{"compound": "SiH2 adsorbed on bare monoclinic HfO2(-111)", "system": "coverage 0.76 per nm², intact", "method": "RPBE-D3//r2SCAN+rVV10", "remark": "not checked against measurements; a bond of the surface opens", "electronic adsorption energy ΔE_ads, exothermic negative [eV]": -1.52}
{"compound": "rutile TiO2 with 1 Hf for Ti in 8 formula units", "system": "(101) film clamped to the lattice of SnO2, space group P1, the ideal rutile cell's axes", "method": "r2SCAN+rVV10", "remark": "not checked against measurements; for one orientation of the dopants", "lattice parameter a [Å]": 4.749, "cell parameter along the b axis [Å]": 4.747, "c lattice parameter [Å]": 2.969, "volume per f.u. [Å³]": 33.42, "largest cell-angle deviation Δθ_max from 90° [deg]": 2.9}
{"compound": "OH-covered wurtzite CoO(0001) (5.7 bridging OH/nm²) as a model for the native oxide on Co", "system": "reaction [C2H3O2]* + Ru(tmm)(CO)3 → [C2H3O2]Ru(tmm)(CO)2* + CO (Ru(tmm)(CO)3 = tricarbonyl(trimethylenemethane)ruthenium) at a full inhibitor layer of acetic acid (bound by AcOH + OH* → C2H3O2* + H2O; 5.7 per nm²), less one molecule per cell,, surface cell area 1.40 nm², p = 10 Pa", "method": "transition-state theory on HSE06-D3(BJ)//r2SCAN+rVV10", "remark": "not checked against measurements; an unconfirmed saddle; with estimated vibrations", "base-10 logarithm of the per-site net rate in s⁻¹ at 150 °C, assuming no competing reactions": -27.9, "base-10 logarithm of the per-site net rate in s⁻¹ at 250 °C, assuming no competing reactions": -22.8, "base-10 logarithm of the per-site net rate in s⁻¹ at 350 °C, assuming no competing reactions": -19.3}
{"compound": "gas-phase dissociation EtPO3H2 → CH3CH2P(O)OH + OH", "system": "parent molecule: ethylphosphonic acid", "method": "r2SCAN-D4//ωB97X-D3(BJ)", "remark": "not checked against measurements", "bond dissociation energy at 0 K [eV]": 4.85}
{"compound": "YAl2Si2", "space_group": "#164", "system": "r2SCAN-optimized geometry", "method": "LAK", "areal ballistic conductance for transport normal to the (0001) plane [×10¹⁵ S/m²]": 0.143, "areal ballistic conductance for transport normal to the (10-10) plane [×10¹⁵ S/m²]": 0.520, "areal ballistic conductance for transport normal to the (11-20) plane [×10¹⁵ S/m²]": 0.525, "areal ballistic conductance for transport normal to the (10-11) plane [×10¹⁵ S/m²]": 0.461}
{"compound": "W(001)/orthorhombic Hf0.5Zr0.5O2/W(001) stack with 6.0 extra O atoms per nm²", "system": "W atom (bonded to 2 O at 2.13 to 2.17 Å, 1 Cl at 2.44 Å and 7 W at 2.62 to 3.27 Å; bonded to the added Cl; in the electrode's outer plane that the polarization points towards) at Cl on O's site (1.5 Å into the orthorhombic Hf0.5Zr0.5O2 from the electrode's outer plane that the polarization points towards) in a stack", "method": "r2SCAN ΔSCF", "remark": "atoms' shifts narrowly missed their lab check; one small model of the interface; the stack has a lower, rebuilt form; includes a wider rearrangement of the stack", "W 4f7/2 XPS peak position in binding energy (E_F = 0, calibrated to one measured peak) [eV]": 31.36, "W 4f binding energy shift with respect to the average peak position within the electrode without the defect [eV]": 0.37}
{"compound": "SiC (carborundum)", "space_group": "#216", "system": "intrinsic stacking fault (ISF) on (111), 2% biaxial compressive strain in the plane", "method": "PBEsol on r2SCAN geometries", "remark": "not checked against measurements", "fault energy per unit area [mJ/m²]": -23.2}
{"compound": "beta-trisilicon tetranitride", "space_group": "#176", "system": "Au interstitial defect, total spin moment of 1 μB in the 0 charge state and 0 μB in the -1 charge state", "method": "r2SCAN meta-GGA", "remark": "such barriers missed their lab check, and real ones can be far lower", "classical activation energy for electron capture at charge 0, from the CC diagram [eV]": 0.66, "ΔE_b for e⁻ capture (Marcus), initial charge state 0 [eV]": 0.64, "hole capture barrier E_b (classical, CCD, initial charge state q = -1) [eV]": 1.34, "ΔE_b for h⁺ capture (Marcus), initial charge state -1 [eV]": 1.07}
{"compound": "amorphous In-Ga-Zn oxide (In:Ga:Zn = 10:1:1)", "system": "In atom (bonded to 4 O and 1 H; to 5 O without the defect; 1.98 Å from the defect) at an O vacancy holding one H (charge -1; as H on metal; the missing O was bonded to 3 In; nearest metals In at 2.1 Å, In at 2.2 Å, In at 2.3 Å, In at 2.6 Å and In at 3.6 Å)", "method": "HSE06 on r2SCAN geometries", "remark": "such values missed their lab check, which had only other elements; a learned potential made the glass; it may ionize in a larger cell; metals trap two of the electrons, and in HSE06 such forms are almost never as stable as charge +1", "QCC C_Q for In-115 [MHz]": 253}
{"compound": "a-InGaO (In:Ga = 1:1)", "system": "O atom (bonded to 3 In and 1 Ga; 3.38 Å from the defect) at interstitial H (charge -1; as H on metal; nearest metals Ga at 1.7 Å, In at 2.0 Å, In at 2.7 Å, Ga at 3.0 Å and In at 3.6 Å)", "method": "LAK on r2SCAN geometries", "remark": "such values missed their lab check; a learned potential made the glass; usually not the lowest form at this charge", "NQCC C_Q for ¹⁷O [MHz]": -0.96}
{"compound": "bare W(110)", "system": "reaction Hf(OiPr)4 → C12H27HfO4* + H* (by C-H scission; Hf(OiPr)4 = tetraisopropoxohafnium) at a full inhibitor layer of butanethiol (bound by BuSH → C4H9* + S* + ½ H2; 2.7 per nm²), less one molecule per cell,, 1.48 nm² cell, gas at 10 Pa", "method": "transition-state theory on rev-vdW-DF2//r2SCAN+rVV10", "remark": "not checked against measurements; a higher saddle may lie on the way; an unconfirmed saddle; no path to this product was searched; the inhibitors move aside, over an unknown barrier; with estimated vibrations", "log10(k_−1/s⁻¹) for the reverse step at 250 °C": 0.6}
{"compound": "clean RuO2(110) with adsorbed H2S", "system": "coverage 0.85 × 10¹⁴ cm⁻², molecular state", "method": "r2SCAN+rVV10", "remark": "the slab's magnetism is unchecked; the slab's magnetism is probably much exaggerated; at best metastable, as a reacted form is lower in r2SCAN+rVV10", "deformation energy of the substrate [eV]": 0.11, "adsorbate contribution to the deformation energy [eV]": 0.02, "adsorbate-surface interaction energy E_int at the adsorbed geometry [eV]": -1.52, "nonlocal correlation contribution to the adsorption energy (dispersion) [eV]": -0.23, "ΔE_ZPE on adsorption [eV]": 0.08, "highest adsorbate harmonic frequency [cm⁻¹]": 2651}
{"compound": "ZnO (space group P63mc) doped with 2.6×10²¹ cm⁻³ Be (6.25% of the Zn sublattice)", "system": "regularly spaced neutral dopants, constrained to the pristine r2SCAN cell, no SO coupling", "method": "r2SCAN meta-GGA", "remark": "not checked against measurements", "root-mean-square matrix element for electron scattering by dopants, multiplied by the cell volume, at wavevector transfer 0.60 Å⁻¹ and 1.05 eV from the band edge [eV Å³]": 33}
{"compound": "bare Cu(111)", "system": "reaction Ru(EtCp)2 → C14H17Ru* + H* (by C-H scission; Ru(EtCp)2 = bis(ethylcyclopentadienyl)ruthenium) at a full inhibitor layer of trichloro(propyl)silane (bound by Si(nPr)Cl3 → SiC3H7Cl2* + Cl*; 2.0 per nm²), 1.48 nm² cell, gas at 10 Pa", "method": "transition-state theory on optB88-vdW//r2SCAN+rVV10", "remark": "not checked against measurements; an unconfirmed saddle; assumes that the H is carried off; the inhibitors move aside, over an unknown barrier; with estimated vibrations", "base-10 logarithm of the per-site net rate in s⁻¹ at 150 °C, assuming no competing reactions": -3.5, "base-10 logarithm of the per-site net rate in s⁻¹ at 250 °C, assuming no competing reactions": -2.9, "base-10 logarithm of the per-site net rate in s⁻¹ at 350 °C, assuming no competing reactions": -2.5}
{"compound": "bromine–tantalum neutral-atom pair in isolation", "system": "lowest-energy state found, separate α and β spatial orbitals", "method": "scalar-relativistic r2SCAN", "N_α − N_β at R = 0.35 Å": 0.00, "N_α − N_β at R = 0.4 Å": 2, "N_α − N_β at R = 0.45 Å": 2, "N_α − N_β at R = 0.5 Å": 0.00, "N_α − N_β at R = 0.6 Å": 0.00, "N_α − N_β at R = 0.7 Å": 0.00}
{"compound": "P-4m2 Si3Ge with 2.5×10²⁰ Sb atoms/cm³ occupying 0.694% of the Si positions", "system": "ordered alloy, periodic array of neutral dopants, site beside 2 Si and 2 Ge, at the undoped r2SCAN lattice, site symmetry mm2, no spin-orbit coupling", "method": "TASK on r2SCAN geometries", "remark": "not checked against measurements; another form is close in energy, and other methods may prefer it", "ratio of free-electron concentration to dopant concentration": 1}
{"compound": "non-crystalline In–Ga–Zn oxide with [In]:[Ga]:[Zn] = 2:1:2", "system": "O atom (bonded to 3 In and 1 Zn; 3.80 Å from the defect) at interstitial H (charge -1; as a hydroxyl; nearest metals Ga at 2.3 Å, In at 2.4 Å, In at 2.6 Å, Zn at 2.7 Å and In at 2.9 Å)", "method": "LAK on r2SCAN geometries", "remark": "such values missed their lab check; a learned potential made the glass; metals trap two of the electrons, and in HSE06 such forms are almost never as stable as charge +1", "NQCC C_Q for ¹⁷O [MHz]": 2.31}
{"compound": "tantalum–tungsten neutral-atom pair in isolation", "system": "lowest state found, positive when the dipole vector (− to +) points toward W", "method": "scalar-relativistic r2SCAN", "dipole at 0.45 Å internuclear separation [D]": 0.11, "dipole at 0.5 Å internuclear separation [D]": -0.26, "dipole at 0.6 Å internuclear separation [D]": -1.09, "dipole at 0.7 Å internuclear separation [D]": -4.58, "dipole at 0.8 Å internuclear separation [D]": -1.15, "dipole at 0.9 Å internuclear separation [D]": -0.90}
{"compound": "antipolar orthorhombic (Pbca) ZrO2 with Al on 6.25% of the cation sites, compensating vacancies on 1.56% of the O sites and uncompensated vacancies on 1.56% of the O sites", "system": "stress-free, one quasi-random Zr30Al2O62 cell", "method": "r2SCAN+rVV10", "Bader charge of Al (average) [e]": 2.59, "Bader charge of Zr (average) [e]": 2.64, "Bader charge of O (average) [e]": -1.36}
{"compound": "Rh2Sb", "space_group": "#62", "system": "geometry optimized at the r²SCAN level, axis convention b < a < c", "method": "r2SCAN + SOC", "resistivity–mean free path product for transport along a, constant-λ approximation [×10⁻¹⁶ Ω m²]": 29.4, "ρ₀λ product along b (constant mean free path approximation) [×10⁻¹⁶ Ω m²]": 22.2, "(ρ₀λ)_c, constant mean free path [×10⁻¹⁶ Ω m²]": 18.4, "resistivity × mean free path (constant MFP, based on direction-averaged conductivity) [×10⁻¹⁶ Ω m²]": 22.5}
{"compound": "metathesis reaction Nb(CH3)3Cl2 + AlH3 → NbH(CH3)2Cl2 + AlH2(CH3) in the gas phase", "method": "r2SCAN-D4//ωB97X-D3(BJ)", "remark": "not checked against measurements; the saddle lies below the separated products", "ΔH‡(298 K) relative to separated reactants on the singlet surface [kJ mol⁻¹]": -58.3}
{"compound": "gaseous RuO2(OH)2", "system": "name: dihydroxodioxoruthenium", "method": "B2GP-PLYP-D3(BJ)//ωB97X-D3(BJ)", "remark": "not checked against measurements; spin-contaminated", "AIE [eV]": 10.80}
{"compound": "the aqueous cleavage of the Al-N bond of Al(OH)2(H2O)-NHAl(OH)2(H2O) (a cluster model of AlN) by HF", "system": "3 further explicit waters, etchant at 1 mol/L, a path on which the metal first binds the new group", "method": "LC-ωPBE-D3(BJ)/SMD//B3LYP-D4", "remark": "this method missed its lab check; includes the metal's uptake of water; the metal may hold too few waters; forms with a further bridge, which can be much lower, were left out", "Gibbs free energy of the reactant complex relative to the separated reactants at 25 °C [kJ mol⁻¹]": -7.8, "activation free energy ΔG‡ from the isolated reactants to TS1 at 25 °C (H transfer with formation of the Al-F bond) [kJ mol⁻¹]": 11.6, "intermediate free energy referenced to the free reactants (bond not yet broken, entering group other than water bonded to the metal, 25 °C) [kJ mol⁻¹]": -40.7, "ΔG(isolated reactants → transition state 2) for cleavage of the Al–N bond at 25 °C [kJ mol⁻¹]": 11.3, "free energy of the product complex with respect to the isolated reactants at 25 °C [kJ mol⁻¹]": -74.5}
{"compound": "CH3Cl adsorbed on the Mo(111) surface", "method": "optB88-vdW//rev-vdW-DF2", "remark": "the same calculation in rev-vdW-DF2 missed its lab check", "adsorbate binding energy (negative = attractive) [eV]": -0.64, "formation energy (gas-phase references: CH4, HCl, H2) [eV]": 0.18}
{"compound": "the reaction CCHCHCHC* + O* → CCHCHCC* + OH* on Ru(10-15)", "method": "rev-vdW-DF2", "remark": "not checked against measurements", "reaction energy relative to isolated adsorbed species, without coadsorbate interactions [eV]": 0.55}
{"compound": "interstitial H near the interface of SiO2 on Si(001) under 1.5% biaxial tension", "system": "0.4 Å from interface 1 in a-SiO2, bonded to 1 Si for q = +1 and to 1 H for q = -1", "method": "HSE06 hybrid DFT", "remark": "one site in one model; one charge is only metastable; includes a wider rearrangement of the stack; the defect moves or rebonds away from this site; not converged with the cell's size; its depth differs with its charge; this method missed its lab check; includes rebonding", "ΔQ (+1/-1) [amu^½ Å]": 11.9}
{"compound": "a-GaZnO (Ga:Zn = 1:5)", "system": "12 O atoms (those within 4 Å of the defect) at interstitial H (charge -1; as H on metal; nearest metals Zn at 1.6 Å, Zn at 1.7 Å, Zn at 3.2 Å, Zn at 3.2 Å and Zn at 3.2 Å)", "method": "r2SCAN meta-GGA", "remark": "not checked against measurements; a learned potential made the glass; usually not the lowest form at this charge; without the cell's charged background, about 0.2 eV higher per unit of positive charge", "initial-state ⟨E_B(defect) − E_B(no defect)⟩ for the O 1s level of the same atoms [eV]": -0.20}
{"compound": "gas-phase dissociative electron attachment e⁻ + Mo(C4H6)(CO)3 → Mo(CO)3⁻ + 1,3-C4H6", "system": "ligand: butadiene", "method": "r2SCAN-D4//ωB97X-D3(BJ)", "remark": "not checked against measurements", "thermochemical reaction threshold ΔE(0 K) [eV]": 0.98}
{"compound": "elementary step *TiNCl → *TiN + *Cl over N/Ti-terminated TiN(100)", "method": "rev-vdW-DF2", "remark": "this method missed its lab check", "reaction barrier measured from the adsorbed reactant [eV]": 1.18}
{"compound": "wurtzite aluminium nitride", "system": "vacancy–Y defect pair (v_Al–Y_Al), total spin moment of 2 μB in the -1 charge state and 1 μB in the -2 charge state, with a metastable structure in the -1 charge state", "method": "DD-r2SCAN", "(2−/−) defect level above the top of the valence band [eV]": 2.73, "(2−/−) defect level below the bottom of the conduction band [eV]": 3.92}
{"compound": "gas-phase dissociative ionization e⁻ + Si(nPr)Cl → Si(nPr) + Cl⁺ + 2 e⁻", "method": "r2SCAN-D4//ωB97X-D3(BJ)", "remark": "not checked against measurements", "thermochemical reaction threshold ΔE(0 K) [eV]": 17.52}
{"compound": "AlH(CH3)Br(ads) → AlHBr(ads) + CH3(ads) on Al3Ta(110) with Al termination", "method": "rev-vdW-DF2", "remark": "this method puts whole depositions too far uphill", "reaction energy relative to isolated adsorbed species, without coadsorbate interactions [eV]": 0.70}